r2SCAN+rVV10 predicts that one K atom on free-standing monolayer 1H-WSe2 with O in place of one Se of the upper face (where it lands from below) has a net Bader charge of K of 0.90 e and a shortest K-Se distance of 3.18 Å.